Simulation summary

At the r2SCAN + T-matrix and Boltzmann transport level, Er on Al's site in alpha-Al2O3 (R-3c) (neutral, averaged over directions) (remark: this method missed its lab check; may not be converged in the phonon mesh) shows a κL at 300 K with 1 × 10¹⁷ defects/cm³ of 39.5 W/m·K, a phonon heat conductivity for 1 × 10¹⁸ defects per cubic centimetre at 300 K of 39.0 W/m·K, a κ_lat(300 K) at a defect concentration of 1×10¹⁹ cm⁻³ of 36.3 W/m·K, a κ_latt(300 K) at a defect concentration of 1×10²⁰ cm⁻³ of 26.3 W/m·K and a κL at 300 K with 1 × 10²¹ defects/cm³ of 10.8 W/m·K.
According to r2SCAN on r2SCAN+rVV10 geometries, a slab model of the antipolar orthorhombic Pbca HfO2 (001) surface (free-standing, 6 cation layers) (orientation given for a 10.0 × 5.2 × 5.0 Å bulk cell, each surface carrying 2 adsorbed H2O per 52 Å²) (remark: the same calculation in r2SCAN+rVV10 missed its lab check) has a γ_surf (mean of both faces, relative to the crystal and free H2O at 0 K) of 0.79 J/m2 and a ΔE_ads per H2O vs. the bare slab (exothermic if negative) of -1.849 eV.
According to GGA-PBEsol, the band of the torsion of OH bonded to Si (one mode per cell) at the reacting site before the step O-H* + SiMe3(NMe2) → O-SiMe2(NMe2)* + CH4 on amorphous SiO2 slab bearing 4.1 OH per square nanometer of surface (slab model with a cell area of 1.5 nm²) (remark: not checked against measurements; one small patch, and a learned potential made the glass; less sure, as it couples to atoms that were held) has an absolute IR intensity A per cell (E-field perpendicular to the surface) of 9.4 km/mol.
According to rev-vdW-DF2, the dissociation of Ta(NH2)I4* into Ta(NH2)I3* and I* on N-terminated ε-TaN(10-11) (remark: this method puts whole depositions too far uphill) has a ΔE_rxn (species adsorbed separately) of -1.27 eV.
According to harmonic transition-state theory on RPBE//rev-vdW-DF2, the reaction BH3* + Cl* → BH2* + HCl* on the Ru(0001) surface (remark: no saddle, and the path may rise further) has a log10(kf/s⁻¹) at 200 °C, per site at unit coverages of -5.0, a log10(kf/s⁻¹) at 300 °C, per site at unit coverages of -1.4, a log10(kf/s⁻¹) at 400 °C, per site at unit coverages of 1.2 and a log10 of the site-normalized backward rate constant in s⁻¹ at unit coverages, 300 °C of 13.1.
According to B3LYP-D4/C-PCM, the aqueous cleavage of the Si-Si bond of SiH2(OH)-SiH2PH2 (a cluster model of phosphorus-doped silicon) by HF2⁻ (extra explicit waters: 3, etchant: 1 M, mechanism: associative) (remark: this method missed its lab check) has a Gibbs free energy rise ΔG (25 °C, between the two barrier-defining points of ωB97M-V) of 83.1 kJ/mol.
According to CCSD(T)//ωB97M-V, the gas-phase reaction InI3 + HF → InFI2 + HI (remark: not checked against measurements; the saddle lies below the separated products; the barrier from the reactants' complex may be much higher) has a one-step activation enthalpy at 298 K relative to the separated reactants of 52.8 kJ/mol.
At the PBEsol ΔSCF on r2SCAN+rVV10 geometries level, a surface Mo atom (bonded to 10 Mo, and to C and W of the adsorbate; level with the adsorbate-free surface's top heavy atom) beside the adsorbed product of the step W(CO)6 → W(CO)5* + CO* on clean (110) surface of molybdenum (surface concentration Γ = 0.89 nm⁻²) (remark: its lab check passed, but had no case like this; the product may have lower forms) shows a Mo 3d5/2 core-level binding energy (CLBE, Fermi-level reference, aligned to one measured peak) of 227.68 eV and a Mo 3d5/2 CLS relative to the substrate component of -0.22 eV.
According to LAK, As2CaNi2 (I4/mmm) (r2SCAN-relaxed structure) has a specific Sharvin conductance, (001) plane of 0.695 ×10¹⁵ S/m², a specific Sharvin conductance, (100) plane of 0.549 ×10¹⁵ S/m², a specific Sharvin conductance, (110) plane of 0.545 ×10¹⁵ S/m², a specific Sharvin conductance, (101) plane of 0.582 ×10¹⁵ S/m² and a specific Sharvin conductance, (111) plane of 0.564 ×10¹⁵ S/m².
At the B2GP-PLYP-D3(BJ)//ωB97X-D3(BJ) level, gaseous ZnCl2(SMe2) (name: dichloro(dimethyl sulfide)zinc) (remark: not checked against measurements) shows a VIE of 9.89 eV, an adiabatic ionisation energy (cation relaxes to weakly associated fragments) of 8.95 eV, an adiabatic EA of 0.59 eV and an anion VDE of 1.82 eV.
According to r2SCAN-D4/SMD//B3LYP-D4, the aqueous cleavage of the Si-Si bond of SiH2(OH)-SiH2F (a cluster model of silicon) by OH⁻ (3 further explicit waters, etchant at 1 mol/L, associative path) (remark: this method missed its lab check) has a Δ‡G at 25 °C (greatest increase from the reactants or any preceding local minimum) of 45.6 kJ/mol and a log₁₀(k_TST/s⁻¹) per bond (25 °C, [etchant] = 1 M) of 4.8.
According to r²SCAN, S migration by the interstitial mechanism in InGaZnO4 (P2/m) (with its cations ordered, path: the lowest for long-range travel along one line, charge +2) (remark: a rival form or path lies close; not checked against measurements) has a migration barrier at a hydrostatic volumetric strain of -1.5% of 1.398 eV, a migration barrier at a hydrostatic volumetric strain of +1.5% of 1.307 eV, an Em at -2% biaxial (001) in-plane strain of 1.141 eV, an Em at +2% biaxial (001) in-plane strain of 1.524 eV, a migration energy at -1% strain under uniaxial stress along [100] of 1.320 eV and a migration energy at +1% strain under uniaxial stress along [100] of 1.402 eV.
At the r2SCAN+rVV10 level, the reaction OH* + BuSH → SBu* + H2O (BuSH = butanethiol) on Ru(0001) surface covered by disordered RuO2 with 3.8 OH/nm² (Ru native-oxide model) (1.57 nm² periodic slab model) (remark: not checked against measurements; one patch of a glass that a learned potential made) shows a ΔE, separated reactants → adsorbed products of -2.13 eV.
At the LAK on r2SCAN geometries level, a Ga atom (bonded to 4 O; 3.87 Å from the defect) at an O vacancy holding one H (charge -1; as H on metal; the missing O was bonded to 3 Ga; nearest metals Ga at 1.4 Å, In at 2.1 Å, Zn at 2.4 Å, Ga at 3.3 Å and Ga at 3.4 Å) in amorphous In-Ga-Zn oxide (In:Ga:Zn = 1:3:2) (remark: such values missed their lab check; a learned potential made the glass; metals trap two of the electrons, and in HSE06 such forms are almost never as stable as charge +1) shows a C_Q(⁷¹Ga) of 10.9 MHz.
At the r2SCAN+rVV10 level, the etch step SOCl2(g) → Cl (on 1 Mg) + SOCl (on 2 Mg and 1 O) (SOCl2 breaking its S-Cl bond) on bare (100) surface of MgO (lateral cell size: 1.41 nm²) shows a chlorine–sulfur separation in the transition state for the bond that breaks of 2.58 angstrom.
According to B3LYP-D4/C-PCM with 12 explicit outer waters, [Cu(C2F3O2)(H2O)3](aq) (tetrahedral, singlet, ligand bound by 1 carboxyl O; ligand, in any protonation state: trifluoroacetate) has an avg. d(Cu–O_carboxyl) of 2.032 angstrom, a mean Cu–O(water) bond distance of 2.191 angstrom, a count of donated hydrogen bonds to outer-sphere water of 4 and a count of accepted hydrogen bonds from outer-sphere water of 5.
According to HSE, Fe on Ga's site in wurtzite GaN (P63mc) (net spin 5 μB at charge 0 and 4 μB at charge -1) (remark: this level is far from its measurements; such values missed their lab check) has a spectral width of the emission at T = 0 K (h⁺ capture, initial q = -1) of 0.47 eV.
At the LAK on r2SCAN geometries level, a Ga atom (bonded to 4 O at 1.84 to 1.98 Å) in amorphous Ga-Zn oxide (Ga:Zn = 1:1) (defect-free, quenched sample 2) (remark: such values missed their lab check; a learned potential made the glass) shows a C_Q(⁷¹Ga) of 24.9 MHz.
At the PBEsol ΔSCF on r2SCAN+rVV10 geometries level, a C atom (in C2H5; bonded to 2 H and C, and to Si of the surface) of reacted AlEt3 (split into C4H10AlCl (with Cl from the slab, with no bond to the surface) and C2H5 (on Si)) on chlorine-passivated Si(100)-2×1 surface with a single Cl on every dimer atom (surface concentration Γ = 0.85 nm⁻²) (remark: its lab check passed, but had no case like this; other products may be lower) shows a binding energy Eb of the carbon 1s level with respect to the vacuum level of the surface without adsorbates (calibrated to one measured line) of 289.00 eV.
At the ωB97M-V/SMD//B3LYP-D4 level, the third transition state in the aqueous cleavage of the Si-O bond of Si(OSiH3)F2-OSiH3 (a cluster model of SiO2) by HO2⁻ (keeping its O-O bond) (3 further explicit waters, etchant at 1 mol/L, associative path; at this point: 3 H transfers) shows a Wiberg bond order between the central Si and the leaving O of 0.48, an IAO-derived charge of the silicon center of 1.86 e and an IAO partial charge of the leaving oxygen atom of -0.98 e.
According to G0W0@r2SCAN + r2SCAN relaxation energies, a Cu atom occupying a Ti lattice site in anatase titania (remark: less sure for a partly filled d or f shell; the host's gap is unsure; a doubtful quasiparticle; not converged with the cell's size; not checked against measurements) has an E(+3/+2) - E_VBM of 0.32 eV.
According to r²SCAN, Y-substituted wurtzite GaN (8.33% cation-site substitution) ((0001) thin film, in-plane biaxial strain +2%, one Ga44Y4N48 quasirandom supercell, homogeneous ferroelectric switching along the path through the planar h-BN-like configuration) has a c-axis spontaneous polarization, half the polarization change on switching of 118.7 μC cm⁻².
According to r2SCAN with HSE06 band edges + a polaron self-interaction correction, a B atom occupying a Zr lattice site in monoclinic zirconium dioxide (P21/c) (remark: this method missed its lab check on levels) has a ZPL of the conduction-band-to-defect transition (initial charge state 0) of 4.16 eV, a relaxation energy E_rel (electron capture, initial charge 0) of 1.22 eV, a mean phonon energy ħω for electron capture at q = 0 of 61 meV, a lower bound on the Huang–Rhys factor S for electron capture in charge state 0 of 20.0, a classical electron capture barrier ΔEb (initial charge 0) of 1.77 eV and an emission linewidth at 300 K for electron capture by the 0 charge state of 0.71 eV.
According to r2SCAN-D4//ωB97X-D3(BJ), e + CrF3 → F + CrF2+ + 2e (dissociative ionization, gas phase) (remark: not checked against measurements) has a 0 K thermochemical limit for the reaction of 14.49 eV.
According to RPBE//rev-vdW-DF2, the reaction AlH2(hfac)* → AlH2* + hfac* on Al-terminated θ-CuAl2(001) (hfac: hexafluoroacetylacetonate) (remark: DFT didn't follow the whole path) has an energy barrier for the surface reaction from the adsorbed initial state of 0.81 eV and a TS energy vs. gas-phase reactant of -0.28 eV.
According to optB88-vdW//rev-vdW-DF2, the reaction cyclo[C(CH2CH3)(SiCl)CHCHCHCH]* → cyclo[C(CH2CH3)(Si)CHCHCHCH]* + Cl* on Si-terminated CoSi2(111) (remark: not checked against measurements) has a ΔE_rxn (species adsorbed separately) of 0.14 eV.
At the optB88-vdW//rev-vdW-DF2 level, the reaction Mo(cyclo[CCHCHCHCHCH])* → Mo* + cyclo[CCHCHCHCHCH]* on Si-terminated tetragonal MoSi2(112) (remark: this method puts whole depositions too far uphill) shows a ΔE_rxn (species adsorbed separately) of 1.35 eV.
At the ωB97M-V/SMD//B3LYP-D4 with no outer waters and a literature proton hydration energy level, the aqueous equilibrium [Fe(NH3)2(H2O)4]²⁺ ⇌ [Fe(NH3)2(OH)(H2O)2]⁺ + H2O + H⁺ (remark: this method missed its lab check; the method's mean absolute error on like measurements is 4.1 log units) shows a pKa value at 25 °C of 7.4 and a ΔG°_rxn(25 °C) of 42.0 kJ/mol.
According to r2SCAN-D4//ωB97X-D3(BJ), electron-induced heterolytic cleavage of gas-phase PbCl into the Pb cation and the Cl anion (remark: not checked against measurements) has a 0 K thermochemical limit for the reaction of 6.89 eV.
At the r²SCAN level, an Au atom occupying a Ga lattice site in beta-gallium(III) oxide (charge +2, on the Ga site with 6 O at 1.94 to 2.07 Å, atom: Ga with 6 O at 1.90 to 2.17 Å, 3.2 Å from the defect) shows a ground-state Bader charge of Ga of 1.99 e and a Ga Bader charge variation ΔQ with respect to the perfect lattice of -0.01 e.
According to r2SCAN+rVV10//rev-vdW-DF2, atomic Al adsorbed on Rh(211) (remark: the same calculation in rev-vdW-DF2 missed its lab check; the slab's lower magnetic state isn't used) has an E_f vs. bulk Al of -2.21 eV.
According to r²SCAN, GaLi2Pd (F-43m) (remark: not checked against measurements) has an electron-phonon interaction constant lambda of 0.436, a transport electron-phonon coupling constant λtr of 0.453 and an ω_log of 14.3 meV.